compound & case & method & remark & mean Ga 2p core-level binding-energy shift over 14 Ga sites (relative to the Ga mean in the defect-free film) [eV] & lower end of the range of Ga 2p binding-energy shifts ΔE$_{b}$ at 14 Ga sites (zero at the Ga mean of the film without defects) [eV] & Ga 2p BE shift vs. the defect-free film's Ga mean (highest of 14 sites occupied by Ga) [eV] & mean core-level binding-energy shift ΔE$_{B}$ of Ga 2p (9 sites bonded to 3 O and 1 H, zero at the Ga average of the defect-free film) [eV] & mean core-level binding-energy shift ΔE$_{B}$ of Ga 2p (4 sites bonded to 4 O and 1 H, zero at the Ga average of the defect-free film) [eV] & mean Zn 2p core-level binding-energy shift over 8 Zn sites (relative to the Zn mean in the defect-free film) [eV] \\
\hline
a-InGaZnO$_{4}$ model prepared by cooling at 270 K/ps & nearest metal to an H on metal at an O vacancy holding one H (charge +1) & HSE06 ΔSCF on r2SCAN geometries & not checked against measurements; a learned potential made the glass; without the cell's charged background, about 0.2 eV higher per unit of positive charge; some sites include a lasting rearrangement of the glass & 0.02 & -0.81 & 0.73 & -0.08 & 0.32 & 0.24 \\